DFT results

Al3N2P (space group P3m1) / PBEsol / density of states within about 0.2 eV of the Fermi level 0.136 states/eV per atom / shear modulus (Hill average) 61.48 GPa / Young's modulus (Hill average) 159.5 GPa / elastic constant C11 212.6 GPa / elastic constant C12 61.89 GPa / elastic constant C13 84.44 GPa
lithium calcium vanadium fluoride (LiCaVF<sub>6</sub>) (space group P-31c), lattice fixed to that of LiCaInF<sub>6</sub> / PBE / mean distance to the nearest neighbour 2.034 Å / mean distance from the V site to its 6 nearest neighbours 1.973 Å
indium gold oxide (InAuO) (space group Cmme) / MS2 / density of states within about 0.4 eV of the Fermi level 0.132 states/eV per atom
scandium rhenium germanide (ScRe<sub>6</sub>Ge<sub>6</sub>) (space group P6/mmm) / PBE / density of states within about 0.4 eV of the Fermi level 0.793 states/eV per atom
La-Gd-Ru-Sn compound LaGdRu<sub>6</sub>Sn<sub>4</sub> (space group P6/mmm) / MACE-MPA-0 (machine-learned potential) (remark: without LO-TO splitting) / highest zone-center phonon 267 cm-1
sodium lithium fluoride (Na<sub>2</sub>LiF<sub>3</sub>) (space group P-3m1) / RPBE / computed band gap 6.50 eV
SiGe (space group Cm) / LDA / hole mass (harmonic mean over directions) 0.143 m_e
Sb<sub>2</sub>SeTe<sub>2</sub>, 2D sheet / LDA / electron affinity 4.53 eV